First-principles data

* amorphous InGaZnO4 of low density (5.53 g/cm³), In atom (bonded to 6 O at 2.10 to 2.30 Å), defect-free, quenched sample 4: HSE06 on r²SCAN geometries (remark: such values missed their lab check, which had only other elements; a learned potential made the glass) C_Q(¹¹⁵In) 214 MHz
* amorphous In-Ga oxide (In:Ga = 3:1), In atom (bonded to 6 O; 3.31 Å from the defect) at interstitial H (charge -1; as a hydroxyl; nearest metals In at 2.6 Å, In at 2.6 Å, In at 3.2 Å, Ga at 3.2 Å and In at 3.3 Å): HSE06 on r²SCAN geometries (remark: such values missed their lab check, which had only other elements; a learned potential made the glass; it may ionize in a larger cell; metals trap two of the electrons, and in HSE06 such forms are almost never as stable as charge +1) C_Q(¹¹⁵In) 156 MHz
* amorphous In-Ga-Zn oxide (In:Ga:Zn = 4:2:3), In atom (bonded to 5 O at 2.07 to 2.37 Å), defect-free, quenched sample 4: r2SCAN (remark: such values missed their lab check, which had only other elements; a learned potential made the glass) C_Q(¹¹⁵In) -128 MHz, quadrupolar asymmetry 0.82
* amorphous In-Zn oxide (In:Zn = 1:3), In atom (bonded to 5 O; 3.63 Å from the defect) at interstitial H (charge -1; as a hydroxyl; nearest metals Zn at 2.0 Å, Zn at 2.2 Å, Zn at 2.6 Å, In at 2.6 Å and Zn at 2.7 Å): LAK on r²SCAN geometries (remark: such values missed their lab check, which had only other elements; a learned potential made the glass; it may ionize in a larger cell; metals trap two of the electrons, and in HSE06 such forms are almost never as stable as charge +1) C_Q(¹¹⁵In) 239 MHz
* amorphous In-Zn mixed oxide with a molar In-to-Zn ratio of 1:5, In atom (bonded to 6 O; 3.44 Å from the defect) at interstitial H (charge -1; as a hydroxyl; nearest metals Zn at 2.3 Å, Zn at 2.3 Å, Zn at 2.6 Å, Zn at 2.7 Å and Zn at 2.9 Å): HSE06 on r²SCAN geometries (remark: such values missed their lab check, which had only other elements; a learned potential made the glass; it may ionize in a larger cell; metals trap two of the electrons, and in HSE06 such forms are almost never as stable as charge +1) C_Q(¹¹⁵In) 227 MHz
* amorphous In-Ga oxide (In:Ga = 1:1), In atom (bonded to 6 O; 2.74 Å from the defect) at an O vacancy (charge +2; the missing O was bonded to 3 In and 1 Ga; nearest metals Ga at 2.0 Å, In at 2.3 Å, In at 2.5 Å, In at 2.7 Å and In at 3.3 Å): r2SCAN (remark: such values missed their lab check, which had only other elements; a learned potential made the glass; the sign means little, as η is near 1) C_Q(¹¹⁵In) -156 MHz, quadrupolar asymmetry 0.91
* In-Ga-Zn oxide (amorphous, 10:1:1 metal atomic ratio), In atom (bonded to 6 O at 2.05 to 2.49 Å), quenched sample no. 4, free of defects: LAK on r²SCAN geometries (remark: such values missed their lab check, which had only other elements; a learned potential made the glass) C_Q(¹¹⁵In) -201 MHz
* In2O3 in the amorphous phase, In atom (bonded to 6 O at 2.09 to 2.44 Å), quenched sample no. 4, free of defects: LAK on r²SCAN geometries (remark: such values missed their lab check, which had only other elements; a learned potential made the glass) C_Q(¹¹⁵In) 232 MHz